DFT results

## amorphous InGaZnO4 of low density (5.24 g/cm³), O atom (bonded to 1 In and 2 Ga; 3.89 Å from the defect) at an O vacancy (charge 0; the missing O was bonded to 2 In and 1 Zn; nearest metals In at 1.8 Å, Zn at 2.1 Å, In at 2.5 Å, Ga at 3.1 Å and Ga at 3.6 Å)
DFT-r2SCAN results
remark: such values missed their lab check; a learned potential made the glass; the sign means little, as η is near 1
¹⁷O quadrupole coupling constant (C_Q): -5.42 MHz
quadrupolar asymmetry: 0.95